First-principles data

Within r2SCAN, La5AsP3Sb (#8) is found to have a calculated VBM–CBM gap of 0.0 eV.
Within SOGGA, Bi2Sr3BaS (#107) is found to have a reciprocal of the direction-averaged inverse hole effective mass of 0.182 m_e.